Calculated properties

MgInF3 (C2/m) by r2SCAN+rVV10 -> volume 16 Å³ per atom